Mn2Mo3O8 (#186) by r2SCAN+U => shear modulus of elasticity 64 GPa, Young's modulus 170 GPa
ZnAlAsS (#160), (11-20) slab by the study of adsorption in HSE06+D4 (starting from r2SCAN's structures) => adsorption energy ΔE_S calculated with HSE06+D4 -0.20 eV
Fe10GaAl5 (#97) by r2SCAN => density 6.27 g/cc, energy relative to competing phases 133 meV/atom, cohesive energy 4.30 eV/atom, total density of states (TDOS) at E_F 0.45 per eV per atom
Ti8C3N2 (#12), interstitial H by r2SCAN => single-atom hydrogen binding energy in the host 0.76 eV, volume change on inserting one H atom -0.6 Å³, change in total magnetization of the cell upon insertion of one H atom 0.00 μB
FeB4 (Pnnm) by r2SCAN+rVV10 => shear modulus of elasticity 208 GPa, Young's modulus 502 GPa
SrTa44B90 (#12) by r2SCAN => net magnetization 0.00 Bohr magnetons per atom
Sm4PdCu3 (Pmm2) by r2SCAN (remark: 4f moments left out) => net magnetization 0.00 Bohr magnetons per atom
Cs2Mg3SnP4 (#8) by r2SCAN => V/N 28.1 Å3/atom
Ag2CdSiSe2S2 (#7) by r2SCAN => bulk elastic modulus 56 GPa
PbHgO2 (#166), (11-20) slab, atoms: as cut, against: Si by r2SCAN+rVV10 => ionization energy (IE) calculated with a semilocal XC functional 4.70 eV, E_vac − E_CBM (semilocal DFT) 3.40 eV
Zn8Ge8Sb15N (#5) by HSEsol => V/N 26.3 Å3/atom
Bi2In4Se9 (#11) by r2SCAN => r2SCAN-calculated ε_inf 9.86
Mn2Ge3O8 (#12) by HSE06 => formation energy per atom -1.81 eV/atom
Ta4C3N (Pm-3m), (100) surface by r2SCAN => adsorption energy of the undissociated H2O molecule with the r²SCAN meta-GGA -0.76 eV
Sr3Ag2 (#127), (310) slab by r2SCAN (remark: on (310), with the saddle 0.30 eV below the gas) => kinetic barrier to dissociative adsorption of N2 gas with the r2SCAN meta-GGA 0.00 eV
TlAg2GaTe4 (#82), (110) slab by r2SCAN+rVV10 => specific surface energy 0.37 J/m2